PBEsol predicts that tetragonal ScSbSe (space group P4/nmm, No. 129) has an enthalpy of formation of -1.13 eV atom⁻¹.
HSE06 gives monoclinic Ge2SnF8 (space group C2/m, No. 12) (remark: doubtful: it includes the strain energy of another functional's geometry) an enthalpy of formation of -2.30 eV atom⁻¹.
LDA predicts that monoclinic Al5N3As2 (space group C2, No. 5) (remark: doubtful: it includes the strain energy of another functional's geometry) has an enthalpy of formation of -0.98 eV atom⁻¹.
MACE-MPA-0 (machine-learned potential) gives monoclinic Fe2Zr2Sc2Si3Ge (space group Cm, No. 8) an enthalpy of formation of -0.77 eV atom⁻¹.
MACE-MPA-0 (machine-learned potential) gives SnSi3O8 (space group P-4m2) an enthalpy of formation of -2.53 eV atom⁻¹.
SevenNet-0 (machine-learned potential) predicts that tetragonal NiMoTi4 (space group P4/mmm, No. 123) has an enthalpy of formation of -0.31 eV atom⁻¹.
r2SCAN+D3(BJ)+SOC gives tetragonal Zn3Zr2Sc (space group P4/mmm, No. 123) (remark: doubtful: it includes the strain energy of another functional's geometry) an enthalpy of formation of -0.36 eV atom⁻¹.
vdW-DF2 gives tetragonal Zn3LaSi (space group I4mm, No. 107) (remark: doubtful: it includes the strain energy of another functional's geometry) an enthalpy of formation of -0.34 eV atom⁻¹.
HSE06 gives monoclinic CoTeI (space group P21/m, No. 11) (remark: doubtful: it includes the strain energy of another functional's geometry) an enthalpy of formation of -0.27 eV atom⁻¹.
r2SCAN+D3(BJ) gives orthorhombic Cd2GeAs4 (space group Pnma, No. 62) an enthalpy of formation of -0.13 eV atom⁻¹.
WC predicts that monoclinic AlGa3SeTe5 (space group Cm, No. 8) (remark: doubtful: it includes the strain energy of another functional's geometry) has an enthalpy of formation of -0.33 eV atom⁻¹.
PBEsol predicts that Hg5Se2Te3 (space group I-4m2) has an enthalpy of formation of -0.14 eV atom⁻¹.
PET-OMat-S (machine-learned potential) gives orthorhombic RhScGe (space group Pnma, No. 62) an enthalpy of formation of -0.98 eV atom⁻¹.
r2SCAN predicts that orthorhombic Au3PdCu2Ca6 (space group Cmmm, No. 65) has an enthalpy of formation of -0.52 eV atom⁻¹.
HSE06 predicts that β′-MoO3 (remark: doubtful) has an enthalpy of formation of -1.88 eV atom⁻¹. Measurements on MoO3 (Pnma) find a formation enthalpy of -756 kJ/mol, or -1.96 eV/atom (298 K).
rVV10 gives SnPtS3Se (space group Cm) an enthalpy of formation of -0.45 eV atom⁻¹.
mBEEF predicts that tetragonal Mn2YB2 (space group I4/mmm, No. 139) (remark: doubtful: it includes the strain energy of another functional's geometry) has an enthalpy of formation of -0.24 eV atom⁻¹.
PET-OMat-S (machine-learned potential) gives cubic HgEu (space group Pm-3m, No. 221) an enthalpy of formation of -0.58 eV atom⁻¹.
OFR2 gives trigonal TaHfN2 (space group P-3m1, No. 164) (remark: doubtful: it includes the strain energy of another functional's geometry) an enthalpy of formation of -1.33 eV atom⁻¹.
r2SCAN+D3(BJ) gives a sheet of monoclinic Sn3S4Se2 (space group C2/m, No. 12) (1-layer) an enthalpy of formation of -0.46 eV atom⁻¹.
HSE06 predicts that Zr3CoSi2 (space group Pnma) (remark: doubtful: it includes the strain energy of another functional's geometry) has an enthalpy of formation of -0.75 eV atom⁻¹.
PBEsol predicts that rhombohedral Ni3Pd3FeMn2 (space group R32, No. 155) (remark: not the ground state) has an enthalpy of formation of 0.05 eV atom⁻¹.
r2SCAN gives rhombohedral Os2KCsF12 (space group R-3m, No. 166) an enthalpy of formation of -2.36 eV atom⁻¹.
LDA gives RbNbI6 (space group R-3) an enthalpy of formation of -1.25 eV atom⁻¹.